Q: What does GGA-PBEsol give for ordered Ir3Sn0.75Ge0.25 [#111] (remark: doubtful: the cell and its end members may not have kept one structure)?
A: The energy of mixing from Ir3Ge and Ir3Sn in the I4/mcm structure is 41.13 meV/atom.